DFT results

Q: What does PBEsol on r2SCAN geometries give for Ga impurity in hafnium monocarbide (HfC) [Fm-3m] (element-rich limits at μi = μi(pure element) or where a vacancy formation energy reaches zero, other compounds neglected) (remark: the same calculation in r2SCAN missed its lab check)?
A: The equilibrium activation energy for diffusion by the C vacancy mechanism, relative to its most stable site (Hf-rich limit) is 3.12 eV and the equilibrium activation energy for diffusion by the C vacancy mechanism, relative to its most stable site (C-rich limit) is 4.34 eV.

Q: What does PBEsol on r2SCAN geometries give for dissolved In in TiC [Fm-3m] (rich limits set by the pure elements or spontaneous vacancies, ignoring other compounds) (remark: the same calculation in r2SCAN missed its lab check)?
A: The equilibrium activation energy for diffusion by the C vacancy mechanism, relative to its most stable site (Ti-rich limit) is 2.95 eV and the equilibrium activation energy for diffusion by the C vacancy mechanism, relative to its most stable site (C-rich limit) is 4.36 eV.